{"compound": "(1 0 0)-oriented orthorhombic CoNi3Cu2 surface", "space_group": "Pmn2_1, #31", "system": "3.7 Å film", "method": "DFT (PBEsol)", "surface energy [J/m²]": 2.44}
{"compound": "(1 1 0)-oriented tetragonal ordered YTe0.5Se0.5 surface", "space_group": "P4mm, #99", "system": "11.6 Å film", "method": "r2SCAN meta-GGA", "surface energy [J/m²]": 0.43}
{"compound": "Y5AsSb4", "space_group": "I4/mmm", "system": "(100) surface, 6.4 Å film", "method": "HSE12", "remark": "doubtful: it includes the strain energy of another functional's geometry", "surface energy [J/m²]": 1.26}
{"compound": "Sr2FeNbO6", "space_group": "P21/c", "system": "(010) surface, 11.1 Å film", "method": "HSE06 hybrid DFT", "remark": "not the ground state", "surface energy [J/m²]": 1.13}
{"compound": "(11-20)-oriented hexagonal HfTaB4 surface", "space_group": "P6/mmm, #191", "system": "7.8 Å film", "method": "r2SCAN+SOC", "surface energy [J/m²]": 2.86}
{"compound": "(1 0 1)-oriented tetragonal Ta5VMo4 surface", "space_group": "P4/mmm, #123", "system": "9.4 Å film", "method": "DFT (PBEsol)", "surface energy [J/m²]": 3.46}
{"compound": "(11-20)-oriented trigonal HfWSi2C4 surface", "space_group": "P3m1, #156", "system": "8.0 Å film", "method": "PET-MAD-S 1.6 (machine-learned potential)", "surface energy [J/m²]": 1.93}
{"compound": "Ni3Fe", "space_group": "P4/nmm", "system": "(100) surface, 3.7 Å film", "method": "PET-OMat-S (machine-learned potential)", "surface energy [J/m²]": 2.42}